* ordered Sr<sub>2</sub>MgSb<sub>0.5</sub>As<sub>1.5</sub> in Cm: LDA (remark: doubtful: it includes the strain energy of another functional's geometry) energy of mixing from Sr2MgSb2 and Sr2MgAs2 in the Cmc21 structure 2.725 meV/atom